Calculated properties

LaSi₂NbO₈ (I4̄m2) | GGA-PBEsol | softest optical mode frequency at q = 0 (negative if unstable) 83.65 cm^-1 | mean electronic dielectric constant ε∞ 4.627 | directionally averaged lattice thermal conductivity κL at 300 K 3.662 W/m-K | 300 K lattice thermal conductivity (LTC) transverse to the c axis 3.482 W/m-K | lattice thermal conductivity parallel to c (300 K) 4.021 W/m-K | average κL at 300 K (isotopically pure) 3.666 W/m-K
Na₂AuH₅ (I4mm) | GGA-PBEsol | average electron effective mass 0.45 m₀
Mn₂FeIn (F4̄3m) | PET-OMat-S (machine-learned potential) (remark: not the ground state) | formation energy 0.26 eV per atom
ordered MgTe₀.₂₅Se₀.₇₅ (Pm3̄m) | GGA-PBEsol | atomic volume 21.7 Å^3/atom
Hg₇S₃Te₄ (Imm2) | GGA-PBEsol (remark: without LO-TO splitting) | highest-frequency Γ mode without LO–TO splitting 257 cm^-1
Ca₆ZrSe₂S₆ (Fm3̄m) | HISS+SOC | calculated energy band gap 3.48 eV
Hf₃Zr₃C (P1) | PET-MAD-S 1.6 (machine-learned potential) | atomic volume 20.7 Å^3/atom
Pt₂AuZn₃ (P4/mmm), at a pressure of 4.5 GPa | GGA-PBEsol | softest optical mode frequency at q = 0 (negative if unstable) 51.83 cm^-1
ordered Na₂Se₀.₇₅S₀.₂₅ (Pm3̄m) | optB88-vdW | average electron effective mass 0.25 m₀
AsPO₄ (Cmcm) | QSGW | calculated lowest direct bandgap 7.620 eV
Hf₃ZrNi₂Ga₆ (R3m) | GGA-PBEsol | D(E) averaged from about 0.4 eV below to about 0.4 eV above EF 0.753 states/eV per atom | Hill shear modulus 82.02 GPa | Young's modulus E in the Hill approximation 207.0 GPa | highest Γ-point phonon frequency of the simulation cell 305.6 cm^-1 | ΔE_mix vs. R3̄m Hf₂NiGa₃ and R3̄m Zr₂NiGa₃ 0.442 meV atom⁻¹ | νH 0.262
Mo₂RuCu (P4mm) | r2SCAN+D3(BJ)-ATM | atomic volume 14.1 Å^3/atom
In₅Ga₂Sb₃As₄ (R3m), uniaxially strained by -3.6% along [0001] | GGA-PBEsol (remark: without LO-TO splitting) | highest-frequency Γ mode without LO–TO splitting 248 cm^-1
Sr2AgAs (Fm-3m) | PBEsol+D3 | atomic volume 26.3 Å^3/atom
WTlOI₂Br₂ (C2/m) | rVV10 | atomic volume 29.3 Å^3/atom
1T-hafnium diselenide (P3̄m1), uniaxially strained by +1.6% along [11̄00] | rVV10 | softest optical mode frequency at q = 0 (negative if unstable) 81.28 cm^-1